According to r²SCAN+U, tetragonal Na2CaV2O6 in I4/mmm, tetragonal has an atomic volume of 12.2 A^3/atom.